{"formula": "ZrGeN2", "sg": "R-3m", "xc": "revPBE", "remark": "without LO-TO splitting", "top zone-centre optical mode [cm-1]": 527}
{"formula": "Sn2ScTaO6", "sg": "P4/mmm", "xc": "MACE-MPA-0 (machine-learned potential)", "ΔEf [eV atom⁻¹]": -2.4}
{"formula": "MoRuSi", "sg": "P-62m", "xc": "GGA-PBEsol", "lowest zone-center optical phonon frequency (negative if imaginary) [cm-1]": 95.62}
{"formula": "HfTe2", "sg": "P-3m1", "xc": "r²SCAN+rVV10", "N(E) within ~0.2 eV of EF [states/eV per atom]": 0.149}
{"formula": "CdZnSSe", "sg": "R3m", "case": "with the lattice vectors of HgZnSSe", "xc": "RPBE", "B0 [GPa]": 49}
{"formula": "Pb2SiGe3", "sg": "Cm", "case": "uniaxial [001] strain of +3.6%, laterally clamped", "xc": "GGA-PBEsol", "N(E) within ~0.2 eV of EF [states/eV per atom]": 0.124, "ΔE vs. the undeformed cell [meV/atom]": 7.851, "axial stress under uniaxial loading (tensile positive) [GPa]": 2.543}
{"formula": "Al6P2As3Sb", "sg": "Cm", "case": "+1.6% [001] uniaxial strain", "xc": "r²SCAN", "electron band mass [m_e]": 0.32}
{"formula": "Ba2BiSbO6", "sg": "Fm-3m", "case": "+2.4% biaxial strain in the (001) plane", "xc": "GGA-PBE", "orientationally averaged effective hole mass (harmonic average) [m_e]": 0.657, "ΔE vs. the undeformed cell [meV/atom]": 13.41, "average in-plane stress (tensile positive) [GPa]": 5.476}
{"formula": "GaGe2SbSe5", "sg": "P3m1", "xc": "r²SCAN+rVV10", "remark": "doubtful: the gap is so narrow that the bands may be crossed or inverted", "theoretical minimum direct energy gap [eV]": 0.457}
{"formula": "NaLiFe2As2", "sg": "P4mm", "xc": "GGA-PBEsol", "lattice constant a [angstrom]": 3.798, "unit cell dimension c [angstrom]": 6.685, "D_calc [g/cm3]": 5.020, "average nearest-neighbor distance [angstrom]": 2.482}
{"formula": "CaFeCoP2", "sg": "I-4m2", "xc": "PET-OMat-S (machine-learned potential)", "elastic constant C44 [GPa]": 81.24}
{"formula": "ScInAlN3", "sg": "I4mm", "xc": "DFT-LDA", "volume per atom [Å^3/atom]": 11}
{"formula": "TaNbP2", "sg": "Pmm2", "xc": "PW91", "remark": "doubtful", "mean magnitude of the group velocity on the Fermi surface [10⁵ m/s]": 3.295}
{"formula": "SnPtSe4", "sg": "P-3m1", "xc": "r²SCAN+rVV10", "theoretical bandgap energy [eV]": 0.2}
{"formula": "ScTaInC", "sg": "P-6m2", "case": "ordered P-6m2 structure with 0% unlike-atom pairs", "xc": "PET-MAD-S 1.6 (machine-learned potential)", "ΔEf [eV atom⁻¹]": -0.6}
{"formula": "LiZnF3", "sg": "Cmcm", "xc": "HSE06@PBE", "theoretical bandgap energy [eV]": 6.8}